Re(0001) with 8.6×10¹⁴ F/cm² on its terrace, etch step *ReF3 + *F → ReF4(g) (the Re is an adatom, and takes F from the terrace), 1.05 nm² surface cell; r²SCAN+rVV10; interatomic Re-F distance in the activated complex (bond made by the reaction): 2.28 Å; r(Re-F) at the TS, bond broken: 2.91 Å; lower bound on the imaginary-mode wavenumber of the transition state: 146 1/cm